DFT results

| Formula | Symmetry | System | Theory | Remark | Result |
|---|---|---|---|---|---|
| Sn2PbSi5 | No. 35 | - | SevenNet-0 (machine-learned potential) | doubtful: it relaxed to a cell whose proportions differ from the given one's by over 8% | shear modulus (VRH average) 18.80 GPa; Hill Young's modulus E_H 50.89 GPa; Hill-averaged Poisson ratio 0.353; longitudinal acoustic velocity (polycrystalline average) 4.237 km/s; S-wave velocity of the polycrystalline material 2.019 km/s; Debye temperature from elastic constants 227.3 K |
| WTeO6 | No. 191 | - | r2SCAN | - | formation energy per atom -1.61 eV atom⁻¹ |
| Ni4Pd3 | I4/mmm | - | PBEsol+SOC | - | electronic DOS in a window of about ±0.2 eV centered on the Fermi energy 1.513 states/eV per atom; largest local magnetic moment (spin contribution) 0.724 Bohr magnetons; maximum absolute local orbital moment 0.061 Bohr magnetons |
| Al3Ga2P2As3 | Cm | - | LDA | doubtful: it includes the strain energy of another functional's geometry | formation energy per atom -0.45 eV atom⁻¹ |
| Mg6S5Se | C2/m | - | r2SCAN | - | B_0 78 GPa |
| Cu2InSeS2 | No. 9 | - | PBEsol | - | cell volume per atom 20.4 Å^3/atom |
| Pb4HgSeTe4 | I4mm | - | r2SCAN | - | cell length a 4.497 angstrom; lattice constant c 32.51 angstrom; mass per unit volume 8.176 g/cm³; average nearest-neighbour interatomic distance 3.099 angstrom |
| Rb2VBr2I4 | No. 139 | - | PBEsol | - | largest local magnetic moment (spin contribution) 1.094 Bohr magnetons |
| HfSnMgN | Cmcm | - | MS-B86bl | doubtful: it includes the strain energy of another functional's geometry | formation energy per atom -0.07 eV atom⁻¹ |
| Ga2AlN2As | No. 156 | keeping the Ga2AlN2P lattice | TM | - | electronic DOS in a window of about ±0.2 eV centered on the Fermi energy 0.168 states/eV per atom |
| CoNi5 | P4/mmm | +0.5% biaxial strain in the (001) plane | AM05 | - | magnetization M 0.78 μB per atom |
| Ag7Zn3 | No. 12 | -3% equibiaxial strain in (001), other strain components zero | PBEsol | - | electronic DOS in a window of about ±0.2 eV centered on the Fermi energy 0.238 states/eV per atom; strain energy 24.93 meV per atom; average in-plane stress (tensile positive) -9.192 GPa |